Computed values

At the DFT (r2SCAN) level, a Ga atom (bonded to 4 O; 3.43 Å from the defect) at an O vacancy holding one H (charge -1; as H on metal; the missing O was bonded to 3 Ga; nearest metals Ga at 1.4 Å, Ga at 1.7 Å, Ga at 2.1 Å, Ga at 3.1 Å and Ga at 3.5 Å) in amorphous Ga2O3 (remark: not checked against measurements; a learned potential made the glass; metals trap two of the electrons; without the cell's charged background, about 0.2 eV higher per unit of positive charge; with the core hole its sign may differ) shows a Ga 1s XPS binding energy shift (initial-state approximation) referenced to the mean of all Ga sites in the defect-free film of -0.35 eV and an initial-state Ga 1s core-level shift (CLS) from the same atom's binding energy in the pristine structure of -0.16 eV.